Simulation summary

| compound | system | functional | remark | result |
|---|---|---|---|---|
| decomposition of *CH$_{3}$C(C)CHCC to *CH$_{3}$C(C)CHC and *C on O-modified Ru(0001) (O adatom coverage 11.8 nm⁻²) | surface cell area 1.02 nm² | r2SCAN+rVV10//rev-vdW-DF2 | the same calculation in rev-vdW-DF2 missed its lab check on clean surfaces' barriers | transition-state energy relative to the adsorbed reactant 1.90 eV; transition-state energy relative to the separately adsorbed products 1.01 eV; transition-state destabilisation relative to the clean surface, both energies referenced to the gas (positive = less stable) 2.97 eV |
| splitting of NH$_{2}$NH* into co-products NH$_{2}$* and NH* on the (111) face of molybdenum | - | r2SCAN+rVV10//rev-vdW-DF2 | the same calculation in rev-vdW-DF2 missed its lab check | transition-state energy relative to the adsorbed reactant 0.44 eV |